Computed values

Compound & Space group & Functional & Result \\
\hline
TlSc(BO3)2 & R-3 & DFT (r2SCAN) & electron effective mass 1.00 m_e \\
SrPtGa₂ & Cmcm, #63 & DFT (r2SCAN) & intraband plasma frequency 4.37 eV; rms band velocity at the Fermi level 6.14 ×10⁵ m/s; ρλ 16.6 ×10⁻¹⁶ Ω m²; lowest free-carrier plasma energy 3.69 eV; maximum Drude plasma frequency 4.88 eV; ρ × λ (best axis) 13.4 ×10⁻¹⁶ Ω m² \\